Simulation summary

Mo_4/m-WO₃(001) (clean surface) (most stable structure that is 3D or stands on the surface) was studied in r2SCAN+rVV10 (remark: may include a change of the surface itself), where its shortest Mo-Mo distance within the cluster equals 2.18 Å, its shortest distance to a surface O atom equals 2.00 Å, its net Bader charge on the cluster equals 2.50 e, its net Hirshfeld spin moment on the cluster equals 0.8 μB and its adhesion energy against the free cluster frozen in this shape (positive if bound) equals 9.33 eV.